Computed values

DFT (r2SCAN) predicts that YZrCo2Zn (Imm2, orthorhombic) has a 11 component of the elastic stiffness tensor in Voigt notation of 169 GPa, a 12 component of the elastic stiffness tensor in Voigt notation of 84.9 GPa, a 13 component of the elastic stiffness tensor in Voigt notation of 87.2 GPa, a 22 component of the elastic stiffness tensor in Voigt notation of 173 GPa, a 23 component of the elastic stiffness tensor in Voigt notation of 65.2 GPa and a 33 component of the elastic stiffness tensor in Voigt notation of 179 GPa. DFT (r2SCAN) predicts that V3AuC (Pm-3m, cubic) has a 11 component of the elastic stiffness tensor in Voigt notation of 409 GPa, a 12 component of the elastic stiffness tensor in Voigt notation of 85.2 GPa and a 44 component of the elastic stiffness tensor in Voigt notation of 110 GPa. DFT (r2SCAN) gives Sr2MgPt2Sn3 (Cm, monoclinic) a 46 component of the elastic stiffness tensor in Voigt notation of 2.0 GPa. r2SCAN+rVV10 gives Cd3In2Cl8 (C2/m, monoclinic) a 11 component of the elastic stiffness tensor in Voigt notation of 26.6 GPa, a 12 component of the elastic stiffness tensor in Voigt notation of 13.5 GPa, a 13 component of the elastic stiffness tensor in Voigt notation of 18.8 GPa, a 22 component of the elastic stiffness tensor in Voigt notation of 33.4 GPa, a 23 component of the elastic stiffness tensor in Voigt notation of 19.6 GPa and a 33 component of the elastic stiffness tensor in Voigt notation of 37.9 GPa. r2SCAN+U predicts that BaCoTeO6 (C2) has a 46 component of the elastic stiffness tensor in Voigt notation of -18.1 GPa. r2SCAN+rVV10 gives CsSmS2 (R-3m, rhombohedral) a 11 component of the elastic stiffness tensor in Voigt notation of 84.6 GPa, a 12 component of the elastic stiffness tensor in Voigt notation of 23.8 GPa, a 13 component of the elastic stiffness tensor in Voigt notation of 26.9 GPa, a 33 component of the elastic stiffness tensor in Voigt notation of 87.4 GPa, a 44 component of the elastic stiffness tensor in Voigt notation of 26.8 GPa and a 14 component of the elastic stiffness tensor in Voigt notation of 10.5 GPa. DFT (r2SCAN) gives MgTa2N4 (Cmcm) a 44 component of the elastic stiffness tensor in Voigt notation of 130 GPa, a 55 component of the elastic stiffness tensor in Voigt notation of 62.8 GPa and a 66 component of the elastic stiffness tensor in Voigt notation of 30.7 GPa. DFT (r2SCAN) gives Ag5In2Ga2 (C2/m) a 11 component of the elastic stiffness tensor in Voigt notation of 93.2 GPa, a 12 component of the elastic stiffness tensor in Voigt notation of 63.6 GPa, a 13 component of the elastic stiffness tensor in Voigt notation of 61.8 GPa, a 22 component of the elastic stiffness tensor in Voigt notation of 116 GPa, a 23 component of the elastic stiffness tensor in Voigt notation of 64.0 GPa and a 33 component of the elastic stiffness tensor in Voigt notation of 110 GPa.